Calculated properties

| Formula | Symmetry | Theory | Remark | ΔE_mix vs. P4/mmm Ni4AgCuSn2 and P4/mmm Ni4AgCuSb2 [meV per atom] |
|---|---|---|---|---|
| tetragonal Ag1 Cu1 Ni4 Sb1 Sn1 | I-4m2, #119 | PBE | doubtful: it includes the strain energy of another functional's geometry | -7.174 |